theta-aluminium oxide, H interstitial paired with a F atom occupying an O lattice site (H_i–F_O), charge +1, spin 1/2, on the O site with 3 Al at a mean 1.83 Å, about C1 symmetry, nucleus: O with 4 Al at 1.77 to 2.00 Å, 2.25 Å from the atom with the most spin
functional: HSE06
remark: this charge is never the stable one
principal component of A(¹⁷O) with the smallest absolute value: -22.4 MHz
intermediate-magnitude principal value of the ¹⁷O hyperfine tensor: -22.5 MHz
oxygen-17 hyperfine interaction tensor eigenvalue farthest from zero: -40.4 MHz
core spin-polarisation contribution to A_iso(¹⁷O): 4.17 MHz

hafnium dioxide (Pca2_1, no. 29), vacancy on the O sublattice paired with a Ti atom occupying a Hf lattice site (V_O–Ti_Hf), charge -1, spin 1/2, on the O site with 4 Hf at a mean 2.18 Å, about C1 symmetry, nucleus: O with 2 Hf at 2.00 to 2.07 Å and 1 Ti at 2.13 Å, 2.13 Å from the atom with the most spin
functional: HSE06
remark: the electron may be partly the host's own
principal component of A(¹⁷O) with the smallest absolute value: 2.84 MHz
intermediate-magnitude principal value of the ¹⁷O hyperfine tensor: 3.27 MHz
oxygen-17 hyperfine interaction tensor eigenvalue farthest from zero: -4.30 MHz
core spin-polarisation contribution to A_iso(¹⁷O): 1.09 MHz

monoclinic zirconium oxide (P2_1/c, no. 14), Ta atom occupying a Zr lattice site paired with a C atom occupying an O lattice site (Ta_Zr–C_O), charge 0, spin 1/2, on the O site with 4 Zr at a mean 2.21 Å, about C1 symmetry, nucleus: O with 3 Zr at 2.05 to 2.18 Å, 2.95 Å from the atom with the most spin
functional: HSE06
remark: this charge is never the stable one
principal component of A(¹⁷O) with the smallest absolute value: -3.33 MHz
intermediate-magnitude principal value of the ¹⁷O hyperfine tensor: -3.43 MHz
oxygen-17 hyperfine interaction tensor eigenvalue farthest from zero: -14.0 MHz
core spin-polarisation contribution to A_iso(¹⁷O): 2.73 MHz

β-gallia (C2/m, no. 12), Li interstitial paired with a Fe atom occupying a Ga lattice site (Li_i–Fe_Ga), charge +1, spin 5/2, on the Ga site with 6 O at a mean 2.00 Å, about C1 symmetry, nucleus: O with 1 Li at 1.83 Å, 2 Ga at 1.87 to 2.04 Å and 1 Fe at 2.00 Å, 2.0 Å from the atom with the most spin
functional: HSE06
principal component of A(¹⁷O) with the smallest absolute value: -9.47 MHz
intermediate-magnitude principal value of the ¹⁷O hyperfine tensor: -11.2 MHz
oxygen-17 hyperfine interaction tensor eigenvalue farthest from zero: -17.5 MHz
core spin-polarisation contribution to A_iso(¹⁷O): 2.87 MHz